First-principles data

compound; case; functional; remark; result
Cl_O defect in a-In-Ga-Zn-O with a cation ratio of In:Ga:Zn = 5:1:6; Fermi level at the conduction band minimum, against ½Cl2 and ½O2; r²SCAN; "a learned potential made the glass; not checked against measurements; the sites that gave a value needn't be typical; some sites trap no further electrons; some of its traps are shallow in r2SCAN, and may ionise in a larger cell"; standard deviation over sites of the formation energy (charge -1) 0.71 eV
gaseous WHF4⁻; anion of: tetrafluorohydridotungsten; ωB97M-V//ωB97X-D3(BJ); -; ground-state spin multiplicity 3
a-InGaZnO4 (cooling rate 270 K/ps); O atom (bonded to 1 In, 1 Ga and 1 Zn at 1.86 to 2.08 Å), defect-free, quenched sample 7; LAK on r2SCAN geometries; "such values missed their lab check; a learned potential made the glass"; quadrupole coupling C_Q of ¹⁷O 4.78 MHz
amorphous TiO2 with 4.1 OH per nm²; "reaction C2H5O* + H2O → EtOH + OH* at a full inhibitor layer of ethanol (bound by EtOH + OH* → C2H5O* + H2O; 4.1 per nm²), 1.46 nm² cell"; r2SCAN+rVV10; "this method missed its lab check on layers' densities and losses; one patch of a glass that a learned potential made"; "activation barrier (from the adsorbed state) 0.80 eV; transition-state energy (relative to the separated reactants) -0.07 eV; reaction energy (from the separated reactants to the adsorbed products) -0.40 eV; reaction energy (from the separated reactants to the separated products) 0.34 eV; desorption energy of the gaseous product 0.74 eV"
polar orthorhombic (Pca21) ZrO2 with Sc on 6.25% of the cation sites and Nb on 6.25% of the cation sites; stress-free, one quasi-random Zr28Sc2Nb2O64 cell, uniform polarization reversal through the tetragonal structure; GGA-PBEsol; not checked against measurements; "switching barrier 40.3 meV per formula unit; energy of the reversed state relative to the start, with the dopants left in place -0.3 meV per formula unit; spontaneous polarization (half the charge switched along c) 55.0 μC/cm²"
SiH3-adsorbed α-cristobalite SiO2 (101) surface, 4.9 single silanol groups/nm²; coverage 0.61 per nm², intact; r2SCAN+rVV10; -; "shortest nonbonded distance from adsorbate Si to surface O 3.48 Å; largest change in Si-H bond length on adsorption 0.002 Å"
(2×1)-reconstructed Si(100) surface with each dimer atom capped by a single F; "etch step (*Si)2(*SiF)CF → the surface without it + CF2(g) (CF2 leaving, with its neighbour's F; C in place of the reacting Si atom), 1.18 nm² cell"; r2SCAN+rVV10; the saddle covers only part of the step; "change in the cell's outward dipole (at the transition state, from the surface before the step) 0.10 e Å; Hirshfeld charge of the reacting C atom (at the transition state) 0.02 e; Hirshfeld charge of the reacting F atom (at the transition state) -0.14 e"
decomposition of adsorbed SiClCH2CHCH2 to adsorbed CH2CHCH2 and adsorbed SiCl on Co/Si-terminated CoSi(100); -; rev-vdW-DF2; this method missed its lab check; activation barrier from the adsorbed reactant 0.94 eV
atomic Br adsorbed on bare cubic TaN(100), distorted; coverage 0.65 per nm²; r2SCAN+rVV10; "the thin slab distorts; the surface is metastable, as it has a lower form"; shortest bond from adsorbate Br to surface Ta 2.57 Å
isolated neutral Ca–Pd atom pair; lowest electronic state found, head-on collision, by centre-of-mass energy; scalar-relativistic r2SCAN; not checked against measurements; "distance of closest approach (at 1 eV) 1.705 Å; distance of closest approach (at 3 eV) 1.629 Å; distance of closest approach (at 10 eV) 1.474 Å; distance of closest approach (at 30 eV) 1.278 Å; distance of closest approach (at 100 eV) 1.027 Å; distance of closest approach (at 300 eV) 0.806 Å"
Pd at the Mo Σ3 (111) symmetric tilt GB with [1-10] tilt axis (bcc); most stable site, one solute atom per 0.69 nm²; r²SCAN; -; "shortest Pd-Mo distance from the solute 2.80 Å; Bader charge of the Pd solute -0.80 e; Voronoi volume of the Pd solute 18.3 Å³"
trivalent silicon defect (neighbors: 2 Ge + 1 O) near the interface of Si-lattice-matched strained Si0.75Ge0.25(001) with a HfO2-on-SiO2 dielectric; 0.4 Å into the Si0.75Ge0.25 from interface 4, the lower (001) face of Si0.75Ge0.25 against SiO2, Fermi level at the VBM of Si0.75Ge0.25, against H2 molecules; HISS; "one site in one model; not checked against measurements"; "formation energy from the H-passivated site (charge +1) 1.39 eV; formation energy from the H-passivated site (charge 0) 1.45 eV; formation energy from the H-passivated site (charge -1) 2.49 eV"
bare TiN(100); reaction AlMe2(OiPr) → AlMe2* + OiPr* (AlMe2(OiPr) = isopropoxodimethylaluminium), 1.16 nm² cell, gas at 10 Pa; transition-state theory on rev-vdW-DF2//r2SCAN+rVV10; "this method missed its lab check on sticking probabilities; a structure isn't fully relaxed; the product can fall back, so it assumes a further step that takes 1 s; with estimated vibrations"; "log10 of the net rate per site in s⁻¹, ignoring competing reactions (150 °C) -17.0; log10 of the net rate per site in s⁻¹, ignoring competing reactions (250 °C) -13.9; log10 of the net rate per site in s⁻¹, ignoring competing reactions (350 °C) -11.8; log10 of the net rate per site in s⁻¹, ignoring competing reactions (450 °C) -10.4"
amorphous HfO2 surface with an OH density of 6.7 nm⁻²; "reaction O-H* + HfCp(OMe)3 → O-Hf(C5H5)(OMe)2* + MeOH (HfCp(OMe)3 = (cyclopentadienyl)trimethoxohafnium) at a full inhibitor layer of bis(dimethylamino)dimethylsilane (bound by SiMe2(NMe2)2 + H* → SiC4H12N* + C2H7N; 1.7 per nm²), 1.19 nm² cell, gas at 10 Pa"; transition-state theory on r2SCAN+rVV10; "not checked against measurements; from a constrained structure, not a true saddle; includes a rearrangement of the surface; one patch of a glass that a learned potential made; the top may be a constrained point on the way into the layer; with estimated vibrations"; "log10 of the prefactor of the reaction from the adsorbed state in s⁻¹ (250 °C) 6.7; log10 of the rate constant of the reaction from the adsorbed state in s⁻¹ (250 °C) -0.5"
graphite (0001) substrate; one impact of a neutral 30 eV Ar atom, incident along the normal, aimed at a point 0.1 Å from the highest C atom, on a line that passes 0.10 Å from C at the top and 1.36 Å from C at the top, slab at 0 K, depths below the host's highest atom, negative above it; r2SCAN molecular dynamics; one trajectory, not a mean; "kinetic energy of the projectile (at 67.8 fs) 2.45 eV; kinetic energy of the projectile (at 83.1 fs) 5.30 eV; kinetic energy of the projectile (at 95.7 fs) 5.77 eV; kinetic energy of the projectile (at 108 fs) 5.79 eV"
a Si dangling bond (backed by three Si) near the interface of Al2O3/SiO2 on Si(001); 0.7 Å into the Si from interface 4, the lower (001) face of Si against SiO2; r²SCAN; "one site in one model; shallow levels aren't counted"; "stable charge with the Fermi level at the VBM of Si 0.00 e; stable charge with the Fermi level at the CBM of Si -1 e"
splitting of SiClCH3* into co-products CH3* and SiCl* on the (111) face of iridium; -; optB88-vdW//rev-vdW-DF2; not checked against measurements; reaction energy (each species adsorbed separately) 0.01 eV
amorphous InGaZnO_x (In/Ga/Zn molar ratio 2/1/1); O atom (neighbours Ga at 1.84 Å (which has 4 O), In at 2.10 Å (5 O), In at 2.17 Å (5 O)), defect-free, quenched sample 1, 1 eV broadening, energy scale calibrated to ZnO's measured peak; r2SCAN with a full core hole; "not checked against measurements; a learned potential made the glass"; "peak cross-section of the O K-edge absorption (1st of 2 peaks) 1.11 Mb; peak cross-section of the O K-edge absorption (2nd of 2 peaks) 0.68 Mb"
fluorinated (111) facet of bixbyite In2O3 carrying 3.4 F per square nanometre; reaction In* + 3 F* + HCOOH(g) → In vacancy + InF2(HCOO)(g) + HF(g) at a top In atom (originally bonded to 3 O and 3 F), 1.78 nm² cell; rev-vdW-DF2//r2SCAN+rVV10; r2SCAN+rVV10 missed its lab check on which materials etch; overall reaction energy per atom removed 4.98 eV
otherwise H-terminated Ge(001)-(2×1); reaction Cl* + H* → HCl(g) (recombinative desorption) with one atom from each of two neighbouring top atoms that aren't dimerised (GeH-Cl and GeH-H), 2.56 nm² cell; transition-state theory on HSE06-D3(BJ)//r2SCAN+rVV10 with a ωB97M-V cluster correction; "r2SCAN+rVV10 missed its lab check on barriers; a lower path may exist"; "log10 of the rate constant of crossing the barrier in s⁻¹ (300 °C) -6.0; log10 of the rate constant of crossing the barrier in s⁻¹ (400 °C) -3.2; log10 of the rate constant of crossing the barrier in s⁻¹ (500 °C) -1.0"
Si–O bond cleavage in Si(OSiH3)(OH)2-OSiH3 (a cluster model of SiO2) by H2O2 in aqueous solution with the reagent's O–O bond left intact; 3 further explicit waters, etchant at 1 mol/L, associative path; ωB97M-V/SMD//B3LYP-D4; this method missed its lab check; electronic energy of the product complex relative to the separated reactants -15.3 kJ/mol
amorphous InGaZnO_x (In/Ga/Zn molar ratio 4/2/3); "Zn atom (bonded to 3 O; to 4 O without the defect; 3.98 Å from the defect) at interstitial H (charge -1; as H on metal; nearest metals Ga at 1.8 Å, In at 1.8 Å, Zn at 2.5 Å, In at 2.8 Å and Ga at 2.8 Å)"; LAK on r2SCAN geometries; "such values missed their lab check; a learned potential made the glass; usually not the lowest form at this charge"; quadrupole coupling C_Q of ⁶⁷Zn 46.8 MHz
the gas-phase reaction Mo(NH2)6 → Mo(NH2)5 + NH2; -; PBE0-D3(BJ); not checked against measurements; "bond dissociation enthalpy at 298 K 147.5 kJ/mol; reaction entropy at 298 K and 1 bar 206 J/(mol K)"
lone rhenium (Re) atom on free-standing monolayer hexagonal BN with a single B vacancy whose 3 surrounding atoms are O-substituted; -; r2SCAN+rVV10; "not checked against measurements; the top is a crossing of two electronic states; assumes that the spin changes freely"; barrier to pass through the sheet from its deepest site 2.02 eV